DFT results

| Compound | Case | Method | Remark | Result |
|---|---|---|---|---|
| vitreous HfAl2O5 | one triplet O2 molecule, at one cell's bottleneck, in a ring of 3 Al, 1 Hf and 4 O atoms, centred 1.84 Å from the nearest atom of the undisturbed glass, closest contact O to O 2.11 Å | r²SCAN+rVV10 | not checked against measurements; a learned potential made the glass; bonds of the glass change; the search can miss sites where the gas takes an electron or reacts; for the intact gas, which may also react with the glass; the gas is partly an ion, which semilocal DFT favours; some of the gas's spin passes to the glass; another electronic state may be lower; a lower path may be missing | activation energy for permeation, from the gas phase to the top of the easiest path through the glass 3.28 eV; ETS − E_min for diffusion (TS: highest point of the easiest path through the glass, min: lowest-energy site) 2.74 eV; ZPE correction to the activation energy of permeation 0.05 eV |
| vitreous LaAlO3 | one He atom, at one cell's bottleneck, in a ring of 2 Al, 2 La and 4 O atoms, centred 1.83 Å from the nearest atom of the undisturbed glass, closest contact He to O 2.09 Å | r²SCAN on r²SCAN+rVV10 geometries | not checked against measurements; a learned potential made the glass; the top is approximate, as no saddle converged | activation energy for permeation, from the gas phase to the top of the easiest path through the glass 1.46 eV; ETS − E_min for diffusion (TS: highest point of the easiest path through the glass, min: lowest-energy site) 1.23 eV |